First-principles data

compound, symmetry, case, method, remark, result
α-Al2O3, "R-3c, no. 167", "cobalt incorporated on the aluminum sublattice (Co_Al), charge -2, spin 1, about C3 symmetry, nucleus: O with 3 Al at 1.77 to 1.87 Å and 1 Co at 2.04 Å, 2.04 Å from the atom with the most spin, mean of 3 alike", r²SCAN on HSE06 geometries, in a test radical the isotropic part was over 25% off the all-electron value, isotropic ¹⁷O HFCC -13.9 MHz; ¹⁷O dipolar hyperfine coupling T (A∥ = a_iso + 2T) -2.66 MHz
ZrHfO4, "Pc, no. 7", "defect pair of yttrium incorporated on the zirconium sublattice and carbon incorporated on the oxygen sublattice (Y_Zr–C_O), polar orthorhombic phase, Hf and Zr in alternate (001) planes, charge 0, spin 1/2, on the O site with 2 Hf and 1 Zr at a mean 2.11 Å, about C1 symmetry, nucleus: O with 2 Zr at 2.03 to 2.11 Å and 1 Hf at 2.24 Å, 2.75 Å from the atom with the most spin", DD-PBE0 on HSE06 geometries, this charge is never the stable one, isotropic ¹⁷O HFCC -8.99 MHz; ¹⁷O dipolar hyperfine coupling T (A∥ = a_iso + 2T) -3.39 MHz; ¹⁷O nuclear quadrupole coupling e²Qq/h 1.40 MHz; Voronoi spin population of the atom 0.024 electrons
monoclinic ZrO2, P21/c, "S on O's site, charge +3, spin 1/2, on the O site with 3 Zr at a mean 2.09 Å, about C1 symmetry, nucleus: O with 3 Zr at 2.11 to 2.27 Å and 1 S at 2.20 Å, 2.2 Å from the atom with the most spin", r²SCAN on HSE06 geometries, this charge is never the stable one; in a test radical the isotropic part was over 25% off the all-electron value, isotropic ¹⁷O HFCC -31.9 MHz; ¹⁷O dipolar hyperfine coupling T (A∥ = a_iso + 2T) -21.0 MHz
monoclinic HfO2, -, "defect pair of scandium incorporated on the hafnium sublattice and scandium incorporated on the hafnium sublattice (Sc_Hf–Sc_Hf), charge -1, spin 1/2, about C1 symmetry, nucleus: O with 2 Hf at 2.02 to 2.11 Å and 1 Sc at 2.06 Å, 2.77 Å from the atom with the most spin", r²SCAN on HSE06 geometries, this charge is never the stable one; in a test radical the isotropic part was over 25% off the all-electron value, isotropic ¹⁷O HFCC -8.53 MHz; ¹⁷O dipolar hyperfine coupling T (A∥ = a_iso + 2T) -7.46 MHz
beta-Ga2O3, C2/m, "Pd on Ga's site, charge 0, spin 1/2, on the Ga site with 6 O at a mean 2.00 Å, about C1 symmetry, nucleus: O with 2 Ga at 1.81 to 1.89 Å and 1 Pd at 2.17 Å, 2.17 Å from the atom with the most spin", PBEsol on HSE06 geometries, -, isotropic ¹⁷O HFCC -84.6 MHz; ¹⁷O dipolar hyperfine coupling T (A∥ = a_iso + 2T) -26.1 MHz; ¹⁷O nuclear quadrupole coupling e²Qq/h 5.02 MHz; Voronoi spin population of the atom 0.168 electrons
cubic Y2O3, "Ia-3, no. 206", "defect pair of an oxygen interstitial and zirconium incorporated on the yttrium sublattice (O_i–Zr_Y), charge 0, spin 1/2, on the Y site with 6 O at a mean 2.28 Å, about C1 symmetry, nucleus: O with 1 Zr at 2.15 Å and 3 Y at 2.22 to 2.34 Å, 2.51 Å from the atom with the most spin", DD-PBE0 on HSE06 geometries, this charge is never the stable one, isotropic ¹⁷O HFCC -3.77 MHz; ¹⁷O dipolar hyperfine coupling T (A∥ = a_iso + 2T) -3.37 MHz; ¹⁷O nuclear quadrupole coupling e²Qq/h -1.78 MHz; Voronoi spin population of the atom 0.016 electrons
alpha-quartz SiO2, P3221, "Ge on Si's site next to interstitial Na, charge 0, spin 1/2, about C1 symmetry, nucleus: O with 1 Si at 1.60 Å, 1 Ge at 1.84 Å and 1 Na at 2.34 Å, 1.84 Å from the atom with the most spin", HSE06, this charge is never the stable one, isotropic ¹⁷O HFCC -21.2 MHz; ¹⁷O dipolar hyperfine coupling T (A∥ = a_iso + 2T) -4.33 MHz; ¹⁷O nuclear quadrupole coupling e²Qq/h -5.60 MHz; EFG asymmetry parameter η 0.65; Voronoi spin population of the atom 0.025 electrons; s contribution to the site's PAW-sphere spin magnetisation 0.002 electrons
wurtzite ZnO, -, "tellurium incorporated on the oxygen sublattice (Te_O), charge +1, spin 1/2, about C1 symmetry, nucleus: O with 4 Zn at 1.94 to 2.00 Å, 3.21 Å from the atom with the most spin", r²SCAN on HSE06 geometries, in a test radical the isotropic part was over 25% off the all-electron value, isotropic ¹⁷O HFCC -17.7 MHz; ¹⁷O dipolar hyperfine coupling T (A∥ = a_iso + 2T) -9.85 MHz
hafnon (HfSiO4), -, "defect pair of phosphorus incorporated on the silicon sublattice and aluminum incorporated on the silicon sublattice (P_Si–Al_Si), charge -1, spin 1/2, about C1 symmetry, nucleus: O with 1 P at 1.68 Å and 2 Hf at 2.12 to 2.20 Å, 1.68 Å from the atom with the most spin", HSE06, this charge is never the stable one, isotropic ¹⁷O HFCC -144 MHz; ¹⁷O dipolar hyperfine coupling T (A∥ = a_iso + 2T) -27.5 MHz; ¹⁷O nuclear quadrupole coupling e²Qq/h -4.29 MHz; EFG asymmetry parameter η 0.59; Voronoi spin population of the atom 0.171 electrons; s contribution to the site's PAW-sphere spin magnetisation 0.016 electrons
tetragonal GeO2, -, "defect pair of arsenic incorporated on the germanium sublattice and arsenic incorporated on the germanium sublattice (As_Ge–As_Ge), charge +1, spin 1/2, about C2v symmetry, nucleus: O with 2 As at 1.81 to 2.01 Å and 1 Ge at 1.95 Å, 2.01 Å from the atom with the most spin, mean of 2 alike", DD-PBE0 on HSE06 geometries, this charge is never the stable one, isotropic ¹⁷O HFCC -121 MHz; ¹⁷O dipolar hyperfine coupling T (A∥ = a_iso + 2T) -14.8 MHz; ¹⁷O nuclear quadrupole coupling e²Qq/h 9.07 MHz; Voronoi spin population of the atom 0.093 electrons
B1 MgO, -, "defect pair of the oxygen vacancy and titanium incorporated on the magnesium sublattice (V_O–Ti_Mg), charge 0, spin 1, about C4v symmetry, nucleus: O with 6 Mg at 2.09 to 2.12 Å, 3.59 Å from the atom with the most spin, mean of 4 alike", HSE06, -, isotropic ¹⁷O HFCC -2.49 MHz; ¹⁷O dipolar hyperfine coupling T (A∥ = a_iso + 2T) -0.72 MHz; ¹⁷O nuclear quadrupole coupling e²Qq/h -0.03 MHz; Voronoi spin population of the atom 0.007 electrons; s contribution to the site's PAW-sphere spin magnetisation 0.001 electrons; p-projected spin magnetization within the atom's PAW sphere 0.005 electrons